First-principles data

Compound & System & Theory & Remark & Mean Br-Hf ICOHP for added Br bonded to 2 Hf [eV] & Mean ICOBI per Br–Hf bond, added Br with 2 Hf neighbors \\
\hline
hydroxylated m-HfO2(001) (7.6 bridging OH nm⁻²) after exchange of 7.6 OH nm⁻² for Br & surface unit cell of 1.05 nm² & r²SCAN+rVV10 & from a provisional projection & -3.01 & 0.52 \\